Simulation summary

1. YAG (YAG), Nb_Al center, substitutional site 16a, coordination number 6 with O ligands, mean bond length at the site 1.92 Å: r2SCAN with HSE06 band edges (remark: a charge may not be stable; the carriers may be the host's own) lowest stable defect charge state -2 e
2. carbon diffusion in the Cu lattice: DFT-PBEsol (remark: the same calculation in r2SCAN missed its lab check) diffusion barrier of interstitial C 1.20 eV
3. amorphous-phase Ti₄₈W₁₂N₄₀, melt-quench model: DFT-PBEsol (remark: a learned potential made the glass) dens. 7.23 g/cc
4. alpha-Al2O3 (space group R-3c), Mg on Al's site next to N on O's site, in its lowest form at each charge: DFT-HSE06 (remark: not checked against measurements) (+/0) thermodynamic transition level above the valence band edge 1.62 eV, pressure coefficient of the (+1/0) transition level relative to the valence band maximum -8 meV/GPa, pressure coefficient of EC − ε(+1/0) 59 meV/GPa
5. an S vacancy near the interface of amorphous Al2O3 on monolayer MoS2, 1.5 Å into the monolayer MoS2 from interface 1, total charge +2, reaction: H in the S vacancy + H on a nearby anion → the vacancy + H2: HSE06+D3(BJ) + transition-state theory with a kT/h prefactor (remark: one path at one site in one model; a lower spin state wasn't relaxed; not checked against measurements) log10 of the ZPE-corrected forward rate constant in s⁻¹ at 125 °C 5.2, log10 of the ZPE-corrected forward rate constant in s⁻¹ at 400 °C 8.6
6. added chlorine atom in amorphous Ta₅₀N₃₂O₁₈, average over structural realizations: r2SCAN on a learned potential's geometries (remark: a learned potential made the glass; too high, as those sites weren't relaxed in DFT) median excess energy of the other sites over the most stable one 4.88 eV
7. rutile TiO2 (space group P42/mnm), Rh on Ti's site: DFT-HSE06 (remark: this charge state isn't settled) Rh–O nearest-neighbour bond length for charge +1 1.91 angstrom, off-centre displacement of the Rh atom at charge +1 0.01 angstrom, Rh–O nearest-neighbour bond length for charge 0 1.95 angstrom, off-centre displacement of the Rh atom at charge 0 0.00 angstrom, Rh–O nearest-neighbour bond length for charge -1 2.01 angstrom, off-centre displacement of the Rh atom at charge -1 0.00 angstrom
8. an As dangling bond (backed by two Ga) near the interface of Al2O3 on As-terminated GaAs(001), 0.7 Å into the GaAs from interface 1, the upper As-terminated (001) face of GaAs against Al2O3, total charge 0, reaction: among the atoms of As• + HCl, a step that breaks Cl-H and forms As-H and Al-Cl: DFT-HSE06 (remark: one path at one site in one model; a more direct path may be much lower; not checked against measurements) ETS − E(DB⁰) − E(HCl, gas) 0.98 eV
9. hexagonal niobium nitride (space group #187), vacancy-mediated Rh diffusion, occupying the N lattice site, associated with a missing N atom: DFT-r2SCAN Bader charge on Rh at the saddle point -0.82 e, Rh magnetic moment at the saddle point 0 μ_B, relaxation volume at the saddle point 16.6 Å^3, shortest Rh-N interatomic distance at the saddle point 2.11 angstrom, shortest Rh-Nb interatomic distance at the saddle point 2.31 angstrom
10. α-cristobalite SiO₂(101) surface with 4.9 single silanol groups per nm², band of the Si-O stretch of OH bonded to Hf and Si (one mode per cell) at the reacting site after the step O-HfCl3* + H2S → O-HfCl2(SH)* + HCl (earlier: HfCl4 binds at O-H and loses Cl as HCl), cell area 1.6 nm²: r2SCAN+rVV10 (remark: not checked against measurements; the product may have lower forms) IR intensity per cell with the field normal to the surface 55 km/mol
11. GaN(0001) with three Cl for every four top Ga atoms, one impact of a neutral 35 eV Ar atom, normal incidence, impact parameters 1.42 Å to Cl (1.8 Å above the surface) and 0.16 Å to Ga (0.1 Å below), slab at 0 K, depth measured from the topmost host atom, positive inward: r2SCAN molecular dynamics (remark: the total energy wasn't well conserved; one trajectory, not a mean) PE gain (t = 1 fs) -0.02 eV, PE gain (t = 6 fs) 0.07 eV, PE gain (t = 11 fs) 0.84 eV, PE gain (t = 16.2 fs) 4.04 eV, PE gain (t = 21.7 fs) 8.69 eV, PE gain (t = 28 fs) 7.54 eV
12. Sn-substituted Pca2₁ ZrO₂, 6.25% of cation sites, (111) epitaxial film, biaxial strain of +2%, alloy modelled by one Zr₃₀Sn₂O₆₄ SQS, spatially uniform switching where the spacer layers turn polar and the polar layers turn into spacers: r2SCAN+rVV10 mean displacement of the anion sublattice relative to the cation sublattice 0.484 angstrom, effective charge per anion over the polarisation reversal path -1.93 e
13. cubic yttrium oxide (space group #206), Al_Y–Al_Y complex, charge 0, C1 symmetry, local vibrational mode: the highest of 3, mainly a stretch of O-Al: PBEsol at r2SCAN's lattice (remark: its lab check passed, but had no case like this; the structure may be metastable in r2SCAN) mode frequency (harmonic) 631 1/cm
14. clean AlN(10-10) slab, F atom (bonded to B) of intact adsorbed BF3, surface concentration Γ = 1.08 nm⁻²: r2SCAN on r2SCAN+rVV10 geometries (remark: at best metastable, as a reacted form is lower; a bond of the surface opens) F Bader charge (ground state) -0.84 e, q_Bader(F) with the core hole (hole charge included) -0.02 e, adsorbate's uptake of Bader electrons in response to core ionisation (overstates the charge transfer) 0.18
15. gas-phase ligand exchange CoCp2 + Al(CH3)3 → Co(CH3)Cp + Al(CH3)2Cp: ωB97X-D3(BJ) newly formed Co–C bond distance in product 1 1.98 angstrom, first-product Mayer bond order for the newly created Co–C bond 1.07, Co Hirshfeld charge (first product) 0.34 e, length of the newly formed Al–C bond in the second product 2.26 angstrom, MBO of the newly formed Al–C bond in product 2 1.88, Hirshfeld charge on Al in the second product 0.50 e
16. non-crystalline In–Ga–Zn oxide with [In]:[Ga]:[Zn] = 2:3:1, Ga atom (bonded to 4 O; 3.81 Å from the defect) at interstitial H (charge +1; as a hydroxyl; nearest metals Ga at 2.4 Å, In at 2.5 Å, Ga at 2.5 Å, Ga at 2.8 Å and Ga at 3.0 Å): LAK on r2SCAN geometries (remark: such values missed their lab check; a learned potential made the glass; includes a lasting rearrangement of the glass) ⁷¹Ga QCC (C_Q) -12.2 MHz
17. adsorbate-free Ru(0001), band of the Ru-C stretch of CH bonded to two C and Ru (one mode per cell) at the reacting site after the step RuCp2 → C10H9Ru* + H* (RuCp2 dissociates at a C-H bond of a ring), cell area 1.0 nm²: DFT-PBEsol (remark: not checked against measurements; the product may have lower forms) IR intensity per cell with the field normal to the surface 0.4 km/mol
18. substrate-free ZrO₂ film with a thickness of 6 cation layers, cut parallel to the (001) plane of the polar Pca21 crystal, polar axis along c, uptake of 1 HF per face per 27 Å² cell, face polarity as cut: PBEsol on r2SCAN+rVV10 geometries (remark: not checked against measurements; the film left that phase as it relaxed, and what it became depends on the search; rough, as the bare film leaves this phase) integral adsorption energy per HF, starting from the uncovered film (negative for exothermic uptake) -2.223 eV
19. Si₃₆O₇₅H₆ model of amorphous SiO₂ with a 1:6 OH-to-Si ratio, reaction Si-O + CH3OH → Si-OCH3 + H-O of one molecule with one Si-O bond, at one typical 1.61 Å bond of the attacked SiO4 unit, leaving O shared by 2 Si with a bond angle of 156°, transition-state values: r2SCAN+rVV10 (remark: the glass is a bond-switching model) imaginary normal-mode frequency with the remainder of the glass matrix immobilized 589 1/cm, separation between the Si under attack and the departing O 2.02 angstrom, distance between the attacked Si and the O of the molecule 1.77 angstrom, separation between the incoming molecule's O and the transferred H 1.17 angstrom, separation between the departing oxygen and the hydrogen being transferred 1.23 angstrom
20. attack of aqueous HF on Si(SiH₃)₃–H (molecular model of Si) with Si–H bond rupture, 1 M etchant, 4 more waters treated explicitly, associative channel: r2SCAN-D4/SMD//B3LYP-D4 (remark: this method missed its lab check; the change with temperature is unreliable) log10(k_Eyring/s⁻¹) per bond at 80 °C with 1 mol/L etchant -1.3
21. outward diffusion of N at the Ti(0001) surface, 1.9 N atoms/nm², from its most stable site up to 2.15 Å deep to that on the surface: r2SCAN+rVV10 + harmonic transition-state theory on rescaled rev-vdW-DF2 geometries and vibrations (remark: the same calculation in rev-vdW-DF2 missed its lab check; magnetic, but relaxed without spin) log₁₀ k (T = 200 °C, k in s⁻¹) 0.8, log₁₀ k (T = 300 °C, k in s⁻¹) 3.0, log₁₀ k (T = 400 °C, k in s⁻¹) 4.5
22. non-crystalline In–Ga–Zn oxide with [In]:[Ga]:[Zn] = 3:2:1, O atom (bonded to 4 In; 3.26 Å from the defect) at interstitial H (charge -1; as a hydroxyl; nearest metals In at 2.6 Å, Ga at 2.6 Å, In at 2.6 Å, In at 2.6 Å and Ga at 2.9 Å): DFT-r2SCAN (remark: not checked against measurements; a learned potential made the glass; it may ionize in a larger cell; metals trap two of the electrons, and in HSE06 such forms are almost never as stable as charge +1; without the cell's charged background, about 0.2 eV higher per unit of positive charge; with the core hole its sign may differ) ΔEB(O 1s, initial state) with respect to the pristine-film O average -0.01 eV, initial-state O 1s core-level shift (CLS) from the same atom's binding energy in the pristine structure 0.07 eV
23. zinc blende gallium arsenide, Ir_Ga center, spin magnetic moments of 0 and 1 μB in charge states +2 and +1, respectively: HISS (remark: such values missed their lab check) vertical transition energy for radiative electron capture, initial charge state +2 1.42 eV, Franck-Condon photoionization energy for hole release from charge +2 0.30 eV
24. gas-phase protolysis Pt(CH3)(cod)Cl + HCl → Pt(cod)Cl2 + CH4, cod: 1,5-cyclooctadiene: transition-state theory with Eckart tunneling on PW6B95-D3(BJ)//ωB97X-D3(BJ) (remark: the same calculation in ωB97M-V missed its lab check on rates) log10 of the bimolecular rate constant in cm³/(molecule·s) at 100 °C (high-pressure limit) -25.3, log10 of the bimolecular rate constant in cm³/(molecule·s) at 200 °C (high-pressure limit) -22.9, log10 of the bimolecular rate constant in cm³/(molecule·s) at 300 °C (high-pressure limit) -21.3, log10 of the bimolecular rate constant in cm³/(molecule·s) at 400 °C (high-pressure limit) -20.2
25. terbium-doped HfO₂ in the polar Pca2_1 phase, Tb on 6.25% of cation sites with compensating V_O on 1.56% of O sites, relaxed lattice parameters and positions (zero stress), one Hf₃₀Tb₂O₆₃ SQS, no configurational averaging: DFT (LDA) (remark: not checked against measurements) isotropic aggregate bulk modulus, (KV + KR)/2 228 GPa, GH 110 GPa
26. the third transition state in the aqueous cleavage of the Ge-O bond of Ge(OH)F2-OSiH3 (a cluster model of SiGe's oxide) by OH⁻, 3 further explicit waters, etchant at 1 mol/L, associative path; at this point: Ge-O forms: B3LYP-D4/C-PCM length of the Ge–O bond to the leaving group 1.807 angstrom, magnitude of the imaginary frequency ν‡ 77 1/cm, length of the partially formed Ge-O bond 2.733 angstrom, attack angle relative to the bond to the leaving group 179 degrees
27. amorphous indium-zinc oxide (1:5 In:Zn), Zn atom (bonded to 4 O; 3.97 Å from the defect) at an O vacancy holding one H (charge -1; as H on metal; the missing O was bonded to 4 Zn; nearest metals Zn at 1.7 Å, Zn at 1.8 Å, Zn at 1.9 Å, Zn at 2.1 Å and Zn at 3.2 Å): LAK on r2SCAN geometries (remark: such values missed their lab check; a learned potential made the glass; it may ionize in a larger cell; metals trap two of the electrons, and in HSE06 such forms are almost never as stable as charge +1) ⁶⁷Zn NQCC (C_Q) 21.4 MHz
28. tetragonal rutile tin dioxide, N_O–Sb_Sn complex, lowest-energy configuration for each charge state: DFT-HSE06 (remark: the supercell may bias an open shell's anisotropy; not checked against measurements) minimum eigenvalue of the elastic dipole tensor P(q = +1), electron chemical potential at the VBM (positive for a defect that expands the host) -4.0 eV, intermediate principal double-force moment of the defect (elastic dipole, positive = expansive), charge +1, Fermi level at the top of the valence band 0.1 eV, maximum principal elastic dipole, charge +1, EF − E_VBM = 0 (positive for expansion) 3.6 eV
29. the aqueous cleavage of the Hf-N bond of Hf(OH)3-NHHf(OH)3 (a cluster model of the oxidised surface of a nitride of Hf) by HF2⁻, 3 further explicit waters, etchant at 1 mol/L, a path on which the metal first binds the new group: LC-ωPBE-D3(BJ)/SMD//B3LYP-D4 (remark: this method missed its lab check; rough, as its top isn't a saddle; the metal has fewer neighbors than in many solids, so may react far more easily than its film; the metal may hold too few waters; ωB97M-V's barriers on metals are below measured ones; forms with a further bridge, which can be much lower, were left out) free energy of activation ΔG_act (25 °C, max. rise from reactants or any prior minimum) 70.3 kJ/mol, log10(k_Eyring/s⁻¹) per bond at 25 °C with 1 mol/L etchant 0.5
30. monoclinic hafnium oxide, Zr_Hf–Nᵢ complex, q = +3: DFT-r2SCAN q_Bader(Hf) for one atom 3.7 Å from the defect center 2.65 e, q_Bader(O) for one atom 3.7 Å from the defect center -1.28 e, q_Bader(Hf) for one atom 3.8 Å from the defect center 2.64 e
31. CF_ad → Cad + F_ad on the (111) surface of Pt: non-spin-polarized r2SCAN+rVV10//rev-vdW-DF2 (remark: the same calculation in rev-vdW-DF2 missed its lab check; these minima needn't be the lowest) forward activation energy from the local minimum immediately preceding the transition state 1.773 eV, reverse activation barrier from the local minimum immediately after the transition state 0.429 eV
32. a shorted capacitor of polar (Pca21) Hf0.5Zr0.5O2 (001) between Si-ended CoSi2(001) electrodes, 8 cation planes thick, ordered alloy, fluorite-type CoSi2 strained to fit the film, abrupt single-domain model, polarization counted from cubic fluorite, with 1/2 O added and 1/2 H added for each outermost cation at its top interface, polarized toward the top interface: r2SCAN+rVV10 (remark: not checked against measurements; the electrode is strained by up to 5.1%; an electrode reconstructed) mid-film out-of-plane polarization as a fraction of the bulk value 82 %